Computed values

Formula; Space group; Method; Elastic constant (C11) [GPa]; Elastic constant (C12) [GPa]; Elastic constant (C13) [GPa]; Elastic constant (C33) [GPa]; Elastic constant (C44) [GPa]
W2Fe3P; P63/mmc; r2SCAN meta-GGA; 410; 156; 145; 434; 102